Simulation summary

* Sb on Si's site with added H near the interface of nitrided SiO2 on the polar faces of 4H-SiC, 3.1 Å inside 4H-SiC at interface 1 with nitrided SiO2 (Si face, (0001)): HISS (remark: one site in one model; its depth differs with its charge; the same calculation in HSE06 missed its lab check) E_t − E_v (+2/0), 4H-SiC 1.49 eV